| Crystal | Symmetry | Case | Functional | Remark | Result |
|---|---|---|---|---|---|
| TeAsBr | P3m1 | - | HSE06+D3 | - | calculated smallest direct gap 1.595 eV |
| LiScNiSi | F-43m | ε_biax = +1.2% in the (001) plane | PET-OMat-S (machine-learned potential) | - | lowest optical phonon at the zone centre (negative if imaginary) 205.9 cm⁻¹ |
| InGaBP3 | Cm | - | r2SCAN meta-GGA | without LO-TO splitting | highest zone-center phonon 682 cm-1 |
| Zr4PdAu | I422 | - | PET-OMAD-S (machine-learned potential) | - | volume 20.0 Å³/atom |